Q: What does revTPSS give for cesium rubidium silver selenide (CsRbAg₆Se₄) (space group No. 8) (remark: doubtful: it includes the strain energy of another functional's geometry)?
A: The excess enthalpy over a mechanical mixture of C2/m CsAg₃Se₂ and C2/m RbAg₃Se₂ is 1.418 meV per atom.